{"compound": "B20 RuSi", "system": "substitutional F on the Si site", "method": "r2SCAN", "d_min(F–Ru), q = 0 [Å]": 2.14, "displacement of F from the lattice site in charge state 0 [Å]": 0.30}